First-principles data

substitutional Si at the Al site of the Σ5 (310)[001] symmetric tilt grain boundary in CsCl-type RhAl, substituting for Al 1.9 Å from the boundary plane, one solute atom per 0.84 nm²
functional: DFT (r2SCAN)
remark: not checked against measurements
solute segregation energy, referenced to a substitutional site in bulk RhAl (negative values favour segregation): -0.41 eV

Si_Rh at the RhAl(110)/α-quartz SiO2(0001) coincidence interface with O-terminated SiO2, substituting on the most compressed Rh site, one solute atom per 1.25 nm², matched at 10:6 surface cells, rotated by 0°, SiO2 strained by 0.9% and -1.1%
functional: DFT (r2SCAN)
remark: not checked against measurements; an idealized interface, with no sites tried inside the SiO2; the partner has distorted
solute segregation energy, referenced to a substitutional site in bulk RhAl (negative values favour segregation): -1.18 eV